{"formula": "amorphous Si3N4 bearing 4.3 fluorine atoms and 4.3 NH groups per square nanometer", "case": "reaction HfCl4 → HfCl3* + Cl* (opening one of the surface's Si-N bonds), 1.16 nm² cell", "xc": "r2SCAN+rVV10", "remark": "not checked against measurements; its edge-sharing tetrahedra may be unusually reactive; one patch of a glass that a learned potential made; the slab has a lower form", "ΔEr for forming the adsorbed products from the non-interacting reactants [eV]": -0.46}
{"formula": "an adlayer of dmbd on Al-terminated RuAl(100)", "case": "1.61 nm² cell, dmbd: 2,3-dimethylbutadiene", "xc": "rev-vdW-DF2", "work function of the adsorbate-covered surface at 0.6 per nm² [eV]": 3.46, "Δq_Bader per adsorbate (mean, negative for electron gain) at 0.6 nm⁻² [e]": -1.54, "work function of the adsorbate-covered surface at 1.2 per nm² [eV]": 3.51, "Δq_Bader per adsorbate (mean, negative for electron gain) at 1.2 nm⁻² [e]": -1.53, "work function of the adsorbate-covered surface at 1.9 per nm² [eV]": 3.53, "Δq_Bader per adsorbate (mean, negative for electron gain) at 1.9 nm⁻² [e]": -1.51}
{"formula": "amorphous SiO2 with a methylated surface, used as a model of SiOCH, having 2.8 Si-CH3 and 1.4 OH per square nanometer", "case": "(1,3-cyclohexadiene)(p-cymene)ruthenium adsorbed on a full inhibitor layer of acetic acid (bound by AcOH + OH* → C2H3O2* + H2O; 0.7 per nm²), 1.45 nm² cell", "xc": "rev-vdW-DF2//r2SCAN+rVV10", "remark": "not checked against measurements; one patch of a glass that a learned potential made; the slab may have a lower form", "E_ads of the molecule (negative = bound) [eV]": -0.70}
{"formula": "gas-phase reaction [InMe2Br]2 → 2 InMe2Br", "xc": "ωB97M-V//PBE0-D3(BJ)", "Δ_dissH(298 K) [kJ mol⁻¹]": 124.6, "Gibbs energy change on reaction at 298 K and 1 bar [kJ mol⁻¹]": 70, "Gibbs energy change on reaction at 500 K and 1 bar [kJ mol⁻¹]": 31, "Gibbs energy change on reaction at 700 K and 1 bar [kJ mol⁻¹]": -9}